Calculated properties

1. InGaZnO₄ (amorphous), Zn atom (bonded to 4 O; 3.53 Å from the defect) at an O vacancy holding two H (charge 0; as two H on metals; the missing O was bonded to 2 In and 1 Ga; nearest metals In at 2.0 Å, Ga at 2.0 Å, In at 2.9 Å, Ga at 3.6 Å and Ga at 3.9 Å): HSE06 on r2SCAN geometries (remark: such values missed their lab check; a learned potential made the glass; includes a lasting rearrangement of the glass) ⁶⁷Zn quadrupolar coupling constant C_Q 20.9 MHz